First-principles data

[rev-vdW-DF2] 4-layer stack of BN in Ab Bc Ab Bc stacking, site order bottom to top, uppercase = anion, symmetric double-gate doping, Tel = 300 K, fixed ions (remark: not checked against measurements; rough if the carriers fill a light pocket): Fermi level minus the valence band maximum with 3×10¹³ holes per cm² = -1 meV, Fermi level minus the valence band maximum with 1×10¹³ holes per cm² = 34 meV, Fermi level minus the valence band maximum with 0.3×10¹³ holes per cm² = 64 meV